Calculated properties

The (10-10) surface of Zr4SiC2 (space group P63/mmc) was studied in DFT-r2SCAN, where its surface energy equals 1.95 J/m².

Within r²SCAN+rVV10, the (001) surface of CaCdZn2Se4 (space group I-42m) is found to have a surface energy of 0.60 J/m².

Within DFT-r2SCAN, the (110) surface of Hf2ZrPb (space group Cmcm) is found to have a surface energy of 1.33 J/m².

Within DFT-r2SCAN, a (221) slab of CsCl-type cesium bromide is found to have a surface energy of 0.19 J/m².

The (01-12) surface of Zn2Fe3CrO8 (space group R-3m) was studied in r²SCAN+U (remark: may be polar), where its surface energy equals 1.55 J/m².

Within r²SCAN+rVV10, a (100) slab of Zr3In (space group P4/mmm) is found to have a surface energy of 1.86 J/m².

A (410) slab of SrZnSb2 (space group Pnma) was studied in DFT-r2SCAN, where its surface energy equals 0.40 J/m².

Within DFT-r2SCAN, a (031) slab of CsSbTeO6 (space group Imma) (remark: may be polar) is found to have a surface energy of 1.27 J/m².

A (310) slab of filled skutterudite KCo4Sb12 was studied in DFT-r2SCAN, where its surface energy equals 0.83 J/m².

The (310) surface of In3SbTe3 (space group Cm) was studied in r²SCAN+rVV10, where its surface energy equals 0.48 J/m².

A (2-1-16) slab of SnAs2S6 (space group R3) was studied in r²SCAN+rVV10, where its surface energy equals 0.29 J/m².

A (01-12) slab of Ag3Al (space group R3) was studied in DFT-r2SCAN, where its surface energy equals 1.11 J/m².

The (011) surface of Cs2LiNbTe4 (space group Fddd) was studied in r²SCAN+rVV10, where its surface energy equals 0.19 J/m².

A (001) slab of Sr2Ca2Bi2O (space group I4/mmm) was studied in DFT-r2SCAN, where its surface energy equals 0.37 J/m².

Within DFT-r2SCAN, a (101) slab of germanium monoxide (GeO) (space group P2_12_12_1) is found to have a surface energy of 0.39 J/m².

Within DFT-r2SCAN, a (11-22) slab of BaCdGa4O8 (space group P-31m) is found to have a surface energy of 1.30 J/m².

A (331) slab of L21 ErCu2In was studied in DFT-r2SCAN, where its surface energy equals 1.45 J/m².

A (01-12) slab of YIn(BO3)2 (space group R-3) was studied in DFT-r2SCAN, where its surface energy equals 1.10 J/m².

Within DFT-r2SCAN, a (310) slab of magnesium orthosilicate (Mg2SiO4) (space group Fd-3m) is found to have a surface energy of 1.81 J/m².

A (11-1) slab of Zr2Fe2Ni5 (space group C2/m) was studied in DFT-r2SCAN, where its surface energy equals 2.30 J/m².

A (0001) slab of CuInAl4S8 (space group R3m) was studied in DFT-r2SCAN (remark: may be polar), where its surface energy equals 0.62 J/m².

Within DFT-r2SCAN, a (11-20) slab of CdGa4Sb4Se (space group R3m) is found to have a surface energy of 0.52 J/m².

A (130) slab of Ca3In4Sn (space group Cmcm) was studied in r²SCAN+rVV10, where its surface energy equals 0.75 J/m².

Within r²SCAN+rVV10, a (001) slab of LuBi2O4Cl (space group P4/mmm) is found to have a surface energy of 0.56 J/m².